DFT results

We ran DFT (r2SCAN) on Cu replacing Al at the Σ5 (310) symmetric tilt boundary about [001] in the θ phase CuAl₂ (1 antisite/0.91 nm²) (remark: not checked against measurements) and found that its segregation energy at the most stable site, relative to a substitutional site in bulk CuAl₂ (negative = favorable segregation) is -0.58 eV.
We ran DFT (r2SCAN) on Cl substituting for Cu at the metastable form of the coincidence interface of Al-terminated θ-CuAl2(001) with N-terminated WC-type TaN(0001) (most compressed Cu site, solute density 1/1.08 nm⁻², coincidence cell 3:15, twist 15°, ε(TaN) = 0.1%, -3.7%) (remark: not checked against measurements; an idealized interface, with no sites tried inside the TaN; the clean interface may be only metastable; a lower structure may exist; the solute relaxes over 1 Å off that site) and found that its ΔE_seg from a substitutional site in bulk CuAl₂ (negative = attractive) is -0.92 eV.
We ran RPBE on Cl substituting for Al at the coincidence interface of Al-terminated θ-CuAl2(001) with TiN(001) (one solute atom per 0.72 nm², matched at 1:4 surface cells, rotated by 0°, TiN strained by 0.3% and 0.3%) (remark: not checked against measurements; an idealized interface, with no sites tried inside the TiN; the solute relaxes over 1 Å off that site) and found that its segregation energy at the most stable site, relative to a substitutional site in bulk CuAl₂ (negative = favorable segregation) is -0.72 eV.
When Cl substituting for Al at the coincidence interface of Al-terminated θ-CuAl2(001) with Ti(0001) (substituting for Al 0.4 Å from the interface plane, towards the Ti, one solute atom per 1.08 nm², matched at 3:15 surface cells, rotated by 15°, Ti strained by 0.1% and -3.6%) is calculated with DFT (r2SCAN) (remark: not checked against measurements; an idealized interface, with no sites tried inside the Ti; the partner has distorted; the host has moments that may be an artifact; the interface was relaxed in a higher electronic state; the solute relaxes over 1 Å off that site), the ΔE_seg from a substitutional site in bulk CuAl₂ (negative = attractive) is -1.45 eV.